[HSE06 hybrid DFT] monoclinic hafnium oxide, (Zr_Hf–H_i) defect complex, N↑ − N↓ equivalent to 1 μB at q = 0 and 0 μB at q = -1, higher-lying local minimum at q = 0 (remark: one charge is never the lowest (negative U); the host also self-traps holes; such energies were too low in their lab check): vertical emission energy for radiative hole capture at charge state -1 = 0.99 eV, optical ionization energy (vertical) for hole detrapping from charge 0 = 4.65 eV